## yttrium gold silicide (Y2AuSi2) (P4/mbm, tetragonal)
DFT (r2SCAN) results
Re εr at 633 nm wavelength: 7.7
optical dielectric constant (imaginary part, 633 nm): 17

## AgSn5 (Cmmm)
DFT (r2SCAN) results
Re εr at 633 nm wavelength: -32
optical dielectric constant (imaginary part, 633 nm): 26

## La2Pt2Cu intermetallic (Immm, orthorhombic)
DFT (r2SCAN) results
Re εr at 633 nm wavelength: 0.08
optical dielectric constant (imaginary part, 633 nm): 17

## MgPd5Zn4 (P4/mmm)
DFT (r2SCAN) results
Re εr at 633 nm wavelength: -7.1
optical dielectric constant (imaginary part, 633 nm): 10

## praseodymium nickel boride (Pr2Ni5B4) (C2/m, monoclinic)
DFT (r2SCAN) results
Re εr at 633 nm wavelength: -1.3
optical dielectric constant (imaginary part, 633 nm): 17

## Mg8Ir2In intermetallic (C2/m, monoclinic)
DFT (r2SCAN) results
Re εr at 633 nm wavelength: -13
optical dielectric constant (imaginary part, 633 nm): 19

## LaPdGa3 (Cmcm)
DFT (r2SCAN) results
Re εr at 633 nm wavelength: -1.3
optical dielectric constant (imaginary part, 633 nm): 18

## Au2Al2Sn intermetallic (I4/mmm, tetragonal)
DFT (r2SCAN) results
Re εr at 633 nm wavelength: -22
optical dielectric constant (imaginary part, 633 nm): 25

## V2Ni3Rh3 intermetallic (Pmmm, orthorhombic)
DFT (r2SCAN) results
Re εr at 633 nm wavelength: -9.0
optical dielectric constant (imaginary part, 633 nm): 50

## La2YSnO (P4/mmm)
DFT (r2SCAN) results
Re εr at 633 nm wavelength: 1.3
optical dielectric constant (imaginary part, 633 nm): 11

## LaAuGa2Al intermetallic (Imm2, orthorhombic)
DFT (r2SCAN) results
Re εr at 633 nm wavelength: -1.6
optical dielectric constant (imaginary part, 633 nm): 28

## MgAgGa4 (P2/m)
DFT (r2SCAN) results
Re εr at 633 nm wavelength: -31
optical dielectric constant (imaginary part, 633 nm): 27

## Mg2PdAu intermetallic (P4/mmm, tetragonal)
DFT (r2SCAN) results
Re εr at 633 nm wavelength: -14
optical dielectric constant (imaginary part, 633 nm): 8.4

## MnNi2Cu intermetallic (I-4m2, tetragonal)
DFT (r2SCAN) results
Re εr at 633 nm wavelength: -8.4
optical dielectric constant (imaginary part, 633 nm): 27

## Pt2Cu2Zn7 intermetallic (Imm2, orthorhombic)
DFT (r2SCAN) results
Re εr at 633 nm wavelength: -10
optical dielectric constant (imaginary part, 633 nm): 14

## LaPt6Ge3Si (P-6m2, hexagonal)
DFT (r2SCAN) results
Re εr at 633 nm wavelength: 3.2
optical dielectric constant (imaginary part, 633 nm): 18

## hafnium titanium carbide (HfTi2C3) (Immm, orthorhombic)
DFT (r2SCAN) results
Re εr at 633 nm wavelength: 5.7
optical dielectric constant (imaginary part, 633 nm): 17

## Fe3Ir intermetallic (Immm, orthorhombic)
DFT (r2SCAN) results
Re εr at 633 nm wavelength: -1.2
optical dielectric constant (imaginary part, 633 nm): 22

## calcium lanthanum copper germanide (CaLaCuGe3) (Fmmm, orthorhombic)
DFT (r2SCAN) results
Re εr at 633 nm wavelength: 6.6
optical dielectric constant (imaginary part, 633 nm): 19

## Hf2TiNi9 intermetallic (P4/mmm, tetragonal)
DFT (r2SCAN) results
Re εr at 633 nm wavelength: 13
optical dielectric constant (imaginary part, 633 nm): 53

## La2CuAl6Si4 (R-3m)
DFT (r2SCAN) results
Re εr at 633 nm wavelength: 8.2
optical dielectric constant (imaginary part, 633 nm): 19

## Cu5ZnIn2 intermetallic (P4/mmm, tetragonal)
DFT (r2SCAN) results
Re εr at 633 nm wavelength: -0.24
optical dielectric constant (imaginary part, 633 nm): 13

## Sc3Rh4In intermetallic (R-3m, rhombohedral)
DFT (r2SCAN) results
Re εr at 633 nm wavelength: -3.2
optical dielectric constant (imaginary part, 633 nm): 12

## Au5Al4 intermetallic (Immm, orthorhombic)
DFT (r2SCAN) results
Re εr at 633 nm wavelength: -15
optical dielectric constant (imaginary part, 633 nm): 31

## MgTiZnIn (Pmmm)
DFT (r2SCAN) results
Re εr at 633 nm wavelength: 2.9
optical dielectric constant (imaginary part, 633 nm): 22

## As10Te3 (R-3m, rhombohedral)
r²SCAN+rVV10 results
Re εr at 633 nm wavelength: 4.5
optical dielectric constant (imaginary part, 633 nm): 42

## LaYMg14 intermetallic (P-6m2, hexagonal)
DFT (r2SCAN) results
Re εr at 633 nm wavelength: -20
optical dielectric constant (imaginary part, 633 nm): 15

## Ca2MgZn3In4 intermetallic (P-4m2, tetragonal)
DFT (r2SCAN) results
Re εr at 633 nm wavelength: -5.4
optical dielectric constant (imaginary part, 633 nm): 24

## tantalum nickel germanide (Ta2NiGe) (P-1, triclinic)
DFT (r2SCAN) results
Re εr at 633 nm wavelength: 4.2
optical dielectric constant (imaginary part, 633 nm): 21

## Ca2In5Ga (I4/mmm)
DFT (r2SCAN) results
Re εr at 633 nm wavelength: -27
optical dielectric constant (imaginary part, 633 nm): 16

## SrNiSn2 intermetallic (Cmcm, orthorhombic)
DFT (r2SCAN) results
Re εr at 633 nm wavelength: 0.76
optical dielectric constant (imaginary part, 633 nm): 12

## CaY2Ag2 (P4/mbm)
DFT (r2SCAN) results
Re εr at 633 nm wavelength: -8.7
optical dielectric constant (imaginary part, 633 nm): 9.4